Q: What does PET-OMat-S (machine-learned potential) give for Li6CoSb2 (space group P-62m)?
A: The lowest optical phonon at the zone centre (negative if imaginary) is 12.07 cm⁻¹.

Task: estimate the SevenNet-0 (machine-learned potential) result for Mg2ZnO3 (space group I4/mmm) (+1.6% uniaxial strain along [100]) (remark: without LO-TO splitting).
Answer: highest zone-center phonon frequency 554 cm-1

Task: estimate the PBE0 result for ordered AlAs0.5Sb0.5 (space group R3m) (+2% strain along [11-20], no Poisson relaxation).
Answer: calculated band gap 1.59 eV

Q: What does revPBE+D3(BJ) give for InGa3Se3S (space group P3m1) (+2.4% biaxial strain in (0001), no Poisson relaxation)?
A: The calculated band gap is 0.48 eV.

Q: What does LDA give for CdNiO2 (space group P3m1) (on the lattice of CdZnO2)?
A: The calculated band gap is 0.00 eV.

Task: estimate the PBE+D3(BJ) result for HfZrS4 (space group P-3m1) (-2.4% uniaxial strain along [1-100]).
Answer: lowest optical phonon at the zone centre (negative if imaginary) 29.08 cm⁻¹, mean electronic relative permittivity 10.03 and long-wavelength refractive index (mean over directions) 3.166

Q: What does Stillinger-Weber (force field) give for ordered HgSe0.8Te0.2 (space group I-4m2) (-2% [001] uniaxial strain)?
A: The volume is 29.1 Å³/atom.

Q: What does SevenNet-0 (machine-learned potential) give for Sr2TiSnO6 (space group I4/m) (+2% [110] uniaxial strain)?
A: The volume is 13.1 Å³/atom.

Task: estimate the B3LYP result for Sc2InAl2N5 (space group R3m).
Answer: calculated band gap 2.43 eV

Task: estimate the LDA result for Ge2Si3C3Sn2 (space group P3m1) (+1.5% biaxial strain in (0001), no Poisson relaxation).
Answer: density of states within about 0.2 eV of the Fermi level 0.162 states/eV per atom

Task: estimate the HSE06@PBE result for NaLaTe2 (space group R-3m).
Answer: calculated band gap 2.03 eV

Task: estimate the MACE-MPA-0 (machine-learned potential) result for TiPtS2Se2 (space group P3m1) (remark: doubtful: it includes the strain energy of another functional's geometry).
Answer: formation energy -0.74 eV/atom

Q: What does r2SCAN+SOC give for PtCu3Sn4 (space group P2/m) (remark: doubtful: it includes the strain energy of another functional's geometry)?
A: The formation energy is -0.13 eV/atom.

Task: estimate the TPSS result for SnReSe4 (space group P-3m1).
Answer: density of states within about 0.2 eV of the Fermi level 0.438 states/eV per atom, spin polarisation near the Fermi level 57.10 % and largest spin moment on one atom 0.907 μB

Q: What does r²SCAN give for SiGeO4 (space group P21/c) (+2.25% biaxial strain in the (001) plane, other dimensions held)?
A: The mean distance to the nearest neighbour is 1.796 Å, the shortest distance from O to its first shell of neighbours is 1.779 Å and the longest distance from O to its first shell of neighbours is 1.934 Å.

Q: What does PBEsol give for Si8C7Ge (space group Pm) (-1.5% [010] uniaxial strain)?
A: The volume is 11.3 Å³/atom.